Computed values

## Y3AuNiCuAl3 in P-6
r²SCAN results
density of states N(E) averaged over approximately EF ± 0.2 eV: 0.662 states/eV per atom

## BaIr₂As₂ in I4/mmm, No. 139
AM05 results
density of states N(E) averaged over approximately EF ± 0.2 eV: 0.548 states/eV per atom

## HfSnSe₂Te₂ in P-3m1, No. 164
rev-vdW-DF2 results
density of states N(E) averaged over approximately EF ± 0.2 eV: 0.171 states/eV per atom

## MgLaPd₂Al in I-4m2, No. 119
GGA-PBEsol results
density of states N(E) averaged over approximately EF ± 0.2 eV: 0.570 states/eV per atom